r²SCAN predicts that Ag3 As1 Se4 [I-42m] has a formation enthalpy of -0.10 eV atom⁻¹.
r²SCAN gives Au1 Cd15 Hg16 O16 Se16 [P1] a formation enthalpy of -0.58 eV atom⁻¹.
r²SCAN predicts that Cu2 Sn1 Y2 [P4/mbm] has a formation enthalpy of -0.49 eV atom⁻¹.
r²SCAN predicts that trigonal SrGe2 has a formation enthalpy of -0.57 eV atom⁻¹.
HSE06 gives Cu1 In1 Mg2 S4 [I-42m] a formation enthalpy of -1.10 eV atom⁻¹.
r²SCAN gives Pt2 Rh5 [I4/mmm] a formation enthalpy of -0.01 eV atom⁻¹.
r²SCAN gives TiIrZn2 [Pmmn] a formation enthalpy of -0.53 eV atom⁻¹.
r²SCAN predicts that CuGeAsTe [Pmn21] has a formation enthalpy of -0.09 eV atom⁻¹.
HSE06 predicts that Au2 Ba1 Ge1 Se4 [I222] has a formation enthalpy of -0.80 eV atom⁻¹.
r²SCAN+rVV10 predicts that ordered Mg0.6Hg0.4Se [Cmc21] has a formation enthalpy of -0.95 eV atom⁻¹.
r²SCAN gives Li2 O1 [P42/mnm] a formation enthalpy of -1.91 eV atom⁻¹. In the lab, Li2 O1 (fluorite type, Fm-3m) shows a formation enthalpy of -142.4 kcal/mol, or -2.058 eV/atom (298 K).
r²SCAN+rVV10 gives ScOI [Pmmn] a formation enthalpy of -2.81 eV atom⁻¹.